Compound	Space group	Theory	ΔE_f [eV/atom]
manganese(II) tantalate	P-31m	DFT (PBE)	-2.48